Calculations on YScS3 (Pnma) with r2SCAN yield a total (electronic + ionic) dielectric constant of 20.3.
With PBEsol+U, we obtain for NiCoTeO6 (P42nm) a total (electronic + ionic) dielectric constant of 20.8.